Simulation summary

| Formula | Space group | System | Functional | Result |
|---|---|---|---|---|
| AuNiF6 | R-3 | - | DFT (PBEsol) | D(E) averaged from about 0.4 eV below to about 0.4 eV above E_F 0.523 states/eV per atom; spin polarization P close to the Fermi level -60.07 %; highest spin magnetic moment among all atomic sites 1.349 Bohr magnetons |
| NbMoSi | Pnma | at a pressure of 15 GPa | vdW-DF2 | D(E) averaged from about 0.4 eV below to about 0.4 eV above E_F 0.651 states/eV per atom |
| VW3S4Se4 | Imm2 | - | DFT (LDA) | D(E) averaged from about 0.4 eV below to about 0.4 eV above E_F 0.290 states/eV per atom |
| FePtP6 | C2/m | - | BLYP | D(E) averaged from about 0.4 eV below to about 0.4 eV above E_F 0.093 states/eV per atom |
| HfCoGe | Pnma | - | DFT (r2SCAN) | D(E) averaged from about 0.4 eV below to about 0.4 eV above E_F 0.654 states/eV per atom |
| TaNbW2Co8 | P3m1 | uniaxial [1-100] strain of -4.5% | DFT (r2SCAN) | D(E) averaged from about 0.4 eV below to about 0.4 eV above E_F 1.335 states/eV per atom; strain energy E_s 32.49 meV atom⁻¹; σ (uniaxial, tension positive) -18.88 GPa |
| Pd12AuSn3 | P4/mmm | +2% uniaxial strain along [001], other dimensions held | SOGGA | D(E) averaged from about 0.4 eV below to about 0.4 eV above E_F 0.749 states/eV per atom; strain energy E_s 4.307 meV atom⁻¹; σ (uniaxial, tension positive) 4.520 GPa |
| Ru2Co3Si10 | R-3m | at 5 GPa | DFT (r2SCAN) | D(E) averaged from about 0.4 eV below to about 0.4 eV above E_F 0.355 states/eV per atom |